Calculated properties

## polar orthorhombic (Pca21) ZrO2 with S on 1.56% of the anion sites, stress-free, Zr32O63S cell, uniform polarization reversal through the tetragonal structure
DFT (r2SCAN) results
remark: not checked against measurements; probably an upper bound
polarisation switching barrier: 50.0 meV per formula unit

## Li/V co-substituted wurtzite AlN with cation-site fractions of 8.33% Li and 8.33% V, stress-free, single Al40Li4V4N48 special quasirandom structure, lowest-barrier path found without constraints for polarization reversal in 48 formula units
DFT (PBEsol) results
remark: not checked against measurements; a structure has almost no gap, so the k-mesh may be too coarse; an electronic state is unsure
polarisation switching barrier: 63.9 meV per formula unit

## polar orthorhombic (Pca21) HfO2 with Ca on 6.25% of the cation sites and W on 6.25% of the cation sites, stress-free, one quasi-random Hf28Ca2W2O64 cell, uniform polarization reversal with the polar and spacer layers swapping roles
DFT (LDA) results
remark: not checked against measurements; the band's highest image may be no saddle; another path to the same state is lower
polarisation switching barrier: 108.8 meV per formula unit

## polar orthorhombic Pca21 phase of ZrO2 codoped with nitrogen on 3.12% and fluorine on 3.12% of the anion sites, stress-free Zr32O60N2F2 supercell, uniform ferroelectric switching through the tetragonal phase
DFT (r2SCAN) results
remark: not checked against measurements
polarisation switching barrier: 45.5 meV per formula unit
ΔE(reversed − initial), same dopant site occupancy: 4.6 meV per formula unit
ferroelectric polarization Ps along c, half of the total reversal 2P_s: 48.7 μC/cm²

## polar orthorhombic (Pca21) Hf0.5Zr0.5O2 with Zn on 3.12% of the cation sites and W on 3.12% of the cation sites, stress-free, one quasi-random Hf15Zr15ZnWO64 cell, uniform polarization reversal through the tetragonal structure
DFT (r2SCAN) results
remark: not checked against measurements; the tetragonal structure is no minimum here, so the path may pass by others
polarisation switching barrier: 50.2 meV per formula unit
ΔE(reversed − initial), same dopant site occupancy: -0.1 meV per formula unit
ferroelectric polarization Ps along c, half of the total reversal 2P_s: 50.6 μC/cm²

## Hf0.5Zr0.5O2 (polar orthorhombic, Pca2_1) with La on 6.25% of cation sites and O-site vacancies of which 1.56% of O sites are compensating and 3.12% uncompensated, zero pressure, single Hf15Zr15La2O61 SQS realization, uniform (no nucleation or domain walls) switching via Pbcm with through-plane O displacement past the cations
DFT (PBEsol) results
remark: not checked against measurements
polarisation switching barrier: 122.3 meV per formula unit
ΔE(reversed − initial), same dopant site occupancy: 10.0 meV per formula unit
ferroelectric polarization Ps along c, half of the total reversal 2P_s: 63.3 μC/cm²

## polar orthorhombic ZrO2 (space group 29) with cation-site In at 6.25% and compensating O vacancies on 1.56% of the O sublattice, (001) epitaxial film, biaxial strain of -2%, alloy modelled by one Zr30In2O63 SQS, spatially uniform switching via a tetragonal structure
r2SCAN+rVV10 results
remark: not checked against measurements
polarisation switching barrier: 30.7 meV per formula unit
ΔE(reversed − initial), same dopant site occupancy: -1.1 meV per formula unit
ferroelectric polarization Ps along c, half of the total reversal 2P_s: 55.6 μC/cm²

## Ca/Sn co-substituted wurtzite AlN with cation-site fractions of 25% Ca and 25% Sn, stress-free, single Al24Ca12Sn12N48 special quasirandom structure, lowest-barrier path found without constraints for polarization reversal in 48 formula units
DFT (LDA) results
remark: not checked against measurements
polarisation switching barrier: 61.6 meV per formula unit

## polar orthorhombic Hf0.5Zr0.5O2 (space group 29) with cation-site Sr at 6.25% and compensating O vacancies on 3.12% of the O sublattice, (111) thin film, in-plane biaxial strain -2%, one Hf15Zr15Sr2O62 quasirandom supercell, homogeneous ferroelectric switching along the Pbcm path in which O²⁻ penetrates the cation planes
DFT (LDA) results
remark: not checked against measurements
polarisation switching barrier: 119.6 meV per formula unit
ΔE(reversed − initial), same dopant site occupancy: 1.1 meV per formula unit
ferroelectric polarization Ps along c, half of the total reversal 2P_s: 63.5 μC/cm²

## Gd- and F-doped o-ZrO2 (Pca2₁), Gd on 12.5% of cation sites and F on 6.25% of anion sites, zero pressure, single Zr28Gd4O60F4 SQS realization, uniform (no nucleation or domain walls) switching via Pbcm with through-plane O displacement past the cations
r2SCAN+rVV10 results
remark: not checked against measurements
polarisation switching barrier: 122.9 meV per formula unit
ΔE(reversed − initial), same dopant site occupancy: 4.4 meV per formula unit
ferroelectric polarization Ps along c, half of the total reversal 2P_s: 63.1 μC/cm²

## polar orthorhombic (Pca21) HfO2 with Lu on 6.25% of the cation sites and compensating vacancies on 1.56% of the O sites, (111) film at -2% biaxial strain, one quasi-random Hf30Lu2O63 cell, lowest unconstrained path found for polarization reversal in 32 formula units
HSE06 on r2SCAN+rVV10 geometries results
remark: not checked against measurements
polarisation switching barrier: 29.5 meV per formula unit

## wurtzite AlN with Ca on 16.7% of the cation sites and Si on 16.7% of the cation sites, (0001) film at +2% biaxial strain, one quasi-random Al32Ca8Si8N48 cell, uniform polarization reversal through the layered hexagonal structure
HSE06 on r2SCAN+rVV10 geometries results
remark: not checked against measurements
polarisation switching barrier: 368.8 meV per formula unit